Simulation summary

| formula | space group | case | functional | result |
|---|---|---|---|---|
| chalcopyrite ZnSiP₂ | I4̄2d, #122 | temperature: 300, grain: 20 | Boltzmann equation in r2SCAN | average lattice thermal conductivity at 300 K from the Boltzmann transport equation with r2SCAN 27.74 W/mK; 300 K lattice thermal conductivity (LTC) in the lowest-κ direction from r2SCAN Boltzmann transport calculations 27.63 W/mK; max/min LTC anisotropy at 300 K (DFT-r2SCAN + BTE) 1.01; average frequency-normalised phonon linewidth at 300 K (Boltzmann transport, r2SCAN) 0.62 %; ratio of coherence conductivity κc to total lattice thermal conductivity κL at 300 K (BTE with the r2SCAN functional) 0.58 %; average lattice thermal conductivity at 300 K for a grain size of 20 nm (r2SCAN) 3.49 W/mK |
| K₄ZnSeS₂ | P1̄, #2 | temperature: 200 | hybrid DFT (HSE06) | κL along c at 200 K (HSE06, phonon BTE) 0.51 W/mK |
| La2BiO2 | I4/mmm | - | DFT (r2SCAN) | photon-energy span of the optically clear window above the lowest-lying plasmon mode 0.62 eV; bandwidth of hyperbolic dispersion 1.66 eV; CIELAB chroma 29; L* 45; CIE a* 27; CIELAB yellow-blue coordinate b* -11 |
| ZnWO3F2 | Pmma | no spin | r2SCANh | calculated electronic band gap 0.4 eV |
| GaSn9 | I-4 | - | DFT (r2SCAN) | phonon-limited resistivity at 300 K along the most conductive direction (r2SCAN) 29.28 uOhm cm; r2SCAN electrical resistivity anisotropy ratio (max/min) 1.01; r2SCAN electron-phonon resistivity at 77 K in the Ziman approximation 5.16 uOhm cm; phonon-limited temperature coefficient of resistivity α (r2SCAN, 300 K) 0.356 % per K; Drude relaxation time at 300 K (r2SCAN) 15.2 fs; r2SCAN plasma frequency 3.31 eV |
| ordered CdSn₀.₂₅Ge₀.₅Si₀.₂₅As₂ | P4̄, #81 | - | r2SCAN+rVV10 | compression modulus 64 GPa |
| ordered Sb₂Se₀.₇₅S₂.₂₅ | P1̄, #2 | - | r2SCAN+rVV10 | net magnetization 0.0 μB per atom |
| Mg₁₅CoO₁₆ | P4/mmm, #123 | - | r2SCAN+U | compression modulus 168 GPa |
| ordered GeSe₀.₅S₀.₅ | Pmc2₁, #26 | - | DFT (r2SCAN) | net magnetization 0.0 μB per atom |
| Sn₂GeI₆ | R3̄, #148 | - | r2SCAN+rVV10 | compression modulus 16 GPa |
| Co2TaGa | Fm-3m | - | r2SCAN, with independent particles | film extinction coefficient at 193 nm 2.34; film refractive index at 193 nm 1.55; layer thickness d (OD = 3, λ = 193 nm) 46 nm |
| ScMg₈N₂(0001) surface | P3̄m1, #164 | - | DFT (r2SCAN) | surface energy 0.7 J/m² |